Crystal; Space group; System; Functional; Remark; Result
Li₃FeN₂; No. 72; -; PET-OMat-S (machine-learned potential); without LO-TO splitting; highest Γ-point phonon frequency 647 cm^-1
NbAlBi; Cc; -; PET-OMat-S (machine-learned potential); -; ΔH_f 0.1 eV atom⁻¹
LiAu₂Sb₂; No. 139; P = 1.5 GPa; r2SCAN meta-GGA; -; calculated energy band gap 0.0 eV
Hg₅Se₂Te₃; No. 160; +1% biaxial strain parallel to (001); DFT (PBE); without LO-TO splitting; highest Γ-point phonon frequency 149 cm^-1
1T-PtSe2; P-3m1; -; vdW-DF-cx; -; density of electronic states g(E) within roughly 0.2 eV on either side of the Fermi level 0.232 states/eV per atom
BaO2; Pnma; at 3 GPa; DFT (PBE); -; calculated energy band gap 3.7 eV
Zn₂MgBr₆; No. 164; -; DFT (PBE); -; ΔH_f -0.9 eV atom⁻¹
IrPtO₄; No. 47; -0.5% biaxial strain parallel to (001); MACE-MPA-0 (machine-learned potential); -; V/N 11 Å3/atom